Simulation summary

formula; case; theory; remark; molecular ΔE_ads (negative for binding) [eV]
Mo(110) (clean surface); "MoCl5 adsorbed on a full inhibitor layer of diethyl disulfide (bound by Et2S2 → 2 C2H5S*; 2.6 per nm²), 1.54 nm² cell"; optB88-vdW//r²SCAN+rVV10; "not checked against measurements; the adsorbed precursor is ionized, so this holds only at about one per cell"; -2.26
W(110) (clean surface); "Mo(CO)6 adsorbed on a full inhibitor layer of hexanethiol (bound by HexSH → C6H13S* + ½ H2; 6.1 per nm²), less one molecule per cell,, 1.48 nm² cell"; r²SCAN+rVV10; "not checked against measurements; the reference layer relaxed to a lower form"; -0.49
Cu(111) (clean surface); "tetrakis(dimethylamido)hafnium adsorbed on a full inhibitor layer of hexanethiol (bound by HexSH → C6H13S* + ½ H2; 6.1 per nm²), 1.48 nm² cell"; r²SCAN+rVV10; not checked against measurements; -0.48
methylated a-SiO2 representing SiOCH, with surface densities of 2.8 nm⁻² for Si-CH3 and 1.4 nm⁻² for OH; "(1,3-cyclohexadiene)(p-cymene)ruthenium adsorbed on a full inhibitor layer of acetic acid (bound by AcOH + OH* → C2H3O2* + H2O; 0.7 per nm²), 1.45 nm² cell"; optB88-vdW//r²SCAN+rVV10; "not checked against measurements; one patch of a glass that a learned potential made; the slab may have a lower form"; -1.06
bare TiN(100); "tricarbonyl(1,3-cyclohexadiene)ruthenium adsorbed on a full inhibitor layer of pyridine (bound by pyridine → C5H4N* + ½ H2; 4.5 per nm²), less one molecule per cell,, 1.78 nm² cell"; optB88-vdW//r²SCAN+rVV10; not checked against measurements; -0.67
a-Al2O3 with a surface OH coverage of 7.2 per nm²; trimethylaluminium adsorbed, 1.11 nm² cell; ωB97M-V//r²SCAN+rVV10; "not checked against measurements; includes a surface proton's move; one patch of a glass that a learned potential made; the slab has a lower form"; -1.89
β-Si3N4(0001) with 6.0 OH and 6.0 NH per nm²; butanethiol adsorbed, 1.50 nm² cell; rev-vdW-DF2//r²SCAN+rVV10; "not checked against measurements; the slab has a lower form"; -0.54
a-TiO2 with a surface OH coverage of 4.1 per nm²; "MoCl5 adsorbed on a full inhibitor layer of ethanol (bound by EtOH + OH* → C2H5O* + H2O; 4.1 per nm²), less one molecule per cell,, 1.46 nm² cell"; HSE06-D3(BJ)//r²SCAN+rVV10; "not checked against measurements; one patch of a glass that a learned potential made"; -1.57
Ru(0001) (clean surface); "dichlorobis(cyclopentadienyl)hafnium adsorbed on a full inhibitor layer of acetic acid (bound by AcOH → C2H3O2* + ½ H2; 7.6 per nm²), 1.57 nm² cell"; rev-vdW-DF2//r²SCAN+rVV10; not checked against measurements; -0.39
a-HfO2 with a surface OH coverage of 6.7 per nm²; "(cyclopentadienyl)tris(dimethylamido)hafnium adsorbed on a full inhibitor layer of butanoic acid (bound by nPrCOOH + OH* → C4H7O2* + H2O; 5.0 per nm²), less one molecule per cell,, 1.19 nm² cell"; ωB97M-V//r²SCAN+rVV10; "not checked against measurements; one patch of a glass that a learned potential made"; -1.16
bare TiSi2 (C54) (001); pyridine adsorbed, 1.57 nm² cell; RPBE//r²SCAN+rVV10; "not checked against measurements; the slab has a lower form"; -0.15
a-WO3 surface (4.1 OH nm⁻²) representing the native oxide of tungsten; tricarbonyl(trimethylenemethane)ruthenium adsorbed, 1.46 nm² cell; ωB97M-V//r²SCAN+rVV10; "not checked against measurements; one patch of a glass that a learned potential made"; -0.74